Simulation summary

Task: estimate the SevenNet-l3i5 (machine-learned potential) result for FeCoPtNi (space group Pmmm) (+1.6% (001) biaxial strain).
Answer: strain energy 5.409 meV/atom and ⟨σ∥⟩ (tension positive) 4.205 GPa

Q: What does DFT (PBEsol) give for a 2D form of ordered Hf0.75Ti0.25S2 (-1% in-plane biaxial strain)?
A: The strain energy is 2.284 meV/atom and the mean in-plane stress (σxx + σyy)/2 (negative in compression) is -1.031 N/m.

Task: estimate the CHGNet 0.3.0 (machine-learned potential) result for 4H-SrMnO3 (space group P6_3/mmc) (+1.6% uniaxial deformation along [1-100]) (remark: not the ground state).
Answer: strain energy 1.176 meV/atom and uniaxial stress σ (positive in tension) 1.962 GPa

Q: What does DFT (PBE) give for t-HfO2 (-1% uniaxial deformation along [001])?
A: The strain energy is 1.214 meV/atom and the uniaxial stress σ (positive in tension) is -2.863 GPa.

Task: estimate the SevenNet-l3i5 (machine-learned potential) result for Ruddlesden-Popper Sr2ZrO4 (-0.5% uniaxial deformation along [110]).
Answer: strain energy 0.179 meV/atom and uniaxial stress σ (positive in tension) -0.717 GPa

Task: estimate the PBE+D3(BJ) result for AlCl3 (space group C2/m) (-1% uniaxial strain along [010]).
Answer: strain energy 0.526 meV/atom and uniaxial stress σ (positive in tension) -0.698 GPa

Task: estimate the MACE-MPA-0 (machine-learned potential) result for Pd5InAs (space group P4/mmm) (+1% biaxial strain in the (001) plane).
Answer: strain energy 1.682 meV/atom and ⟨σ∥⟩ (tension positive) 1.589 GPa

Task: estimate the SevenNet-l3i5+D3(BJ) (machine-learned potential) result for K2NiF4-type K2MnF4 (-1.5% uniaxial deformation along [110]).
Answer: strain energy 0.534 meV/atom and uniaxial stress σ (positive in tension) -0.678 GPa

Q: What does r2SCAN meta-GGA give for SnGe2Te3 (space group P-3m1) (+2% biaxial strain in the (0001) plane)?
A: The strain energy is 6.122 meV/atom and the ⟨σ∥⟩ (tension positive) is 1.698 GPa.

Task: estimate the DFT (PBE) result for CuAu-ordered Ga0.5Al0.5N (space group P-4m2) (-3% uniaxial deformation along [001]).
Answer: strain energy 5.049 meV/atom and uniaxial stress σ (positive in tension) -4.628 GPa

Task: estimate the DFT (PBEsol) result for rhombohedral Sb (space group R-3m) (-0.5% biaxial strain in the (0001) plane).
Answer: strain energy 0.478 meV/atom and ⟨σ∥⟩ (tension positive) -0.511 GPa

Task: estimate the PET-OMAD-S+D3(BJ) (machine-learned potential) result for alpha-BeCl2 (+1.5% uniaxial deformation along [001]).
Answer: strain energy 1.054 meV/atom and uniaxial stress σ (positive in tension) 1.072 GPa

Task: estimate the DFT (PBEsol) result for Cd4SSe2Te (space group Pmm2) (+1% uniaxial deformation along [010]).
Answer: strain energy 0.340 meV/atom and uniaxial stress σ (positive in tension) 0.436 GPa

Task: estimate the DFT (PBE) result for LiC (space group Immm) (-1.5% uniaxial strain along [001]).
Answer: strain energy 0.980 meV/atom and uniaxial stress σ (positive in tension) -1.241 GPa

Task: estimate the EAM (force field) result for Co6PdNi (space group Pm) (-1.5% biaxial strain in the (001) plane).
Answer: strain energy 5.696 meV/atom and ⟨σ∥⟩ (tension positive) -5.402 GPa

Task: estimate the DFT (PBE) result for ScGa2AlO6 (space group Cm) (+0.75% (100) biaxial strain).
Answer: strain energy 0.532 meV/atom and ⟨σ∥⟩ (tension positive) 1.246 GPa

Q: What does PET-OMAD-S+D3(BJ) (machine-learned potential) give for In2Ga5P7 (space group R3m) (+4.5% axial strain along [1-100] at fixed cross-section)?
A: The strain energy is 17.37 meV/atom and the uniaxial stress σ (positive in tension) is 5.714 GPa.

Q: What does DFT (PBEsol) give for RbKMg2F6 (space group P4/mmm) (-1.6% biaxial strain in the (001) plane)?
A: The strain energy is 3.911 meV/atom and the ⟨σ∥⟩ (tension positive) is -2.643 GPa.

Task: estimate the rigid-ion Morse (force field) result for BaSrZr2O6 (space group P4/mmm) (+1.5% (001) biaxial strain).
Answer: strain energy 8.337 meV/atom and ⟨σ∥⟩ (tension positive) 5.873 GPa

Q: What does rigid-ion Morse (force field) give for rhombohedral BaTiO3 (space group R3m) (-4.5% uniaxial strain along [0001], other dimensions held) (remark: doubtful)?
A: The strain energy is 29.59 meV/atom and the uniaxial stress σ (positive in tension) is -17.04 GPa.

Q: What does DFT (PBEsol) give for ordered Cd0.25Zn0.75O (space group R3m) (+0.75% (0001) biaxial strain)?
A: The strain energy is 0.779 meV/atom and the ⟨σ∥⟩ (tension positive) is 1.456 GPa.

Task: estimate the PET-OMat-S (machine-learned potential) result for Mn2AlB2 MAB phase (space group Cmmm) (+1% uniaxial strain along [100], other dimensions held).
Answer: strain energy 1.207 meV/atom and uniaxial stress σ (positive in tension) 4.179 GPa

Q: What does DFT (PBEsol) give for YNbO4 (space group P21) (-0.8% biaxial strain in the (100) plane)?
A: The strain energy is 1.491 meV/atom and the ⟨σ∥⟩ (tension positive) is -2.253 GPa.

Q: What does PBE+D3(BJ) give for WS2 (space group P63/mmc) (-3% biaxial strain in the (0001) plane, other dimensions held)?
A: The strain energy is 32.57 meV/atom and the ⟨σ∥⟩ (tension positive) is -10.46 GPa.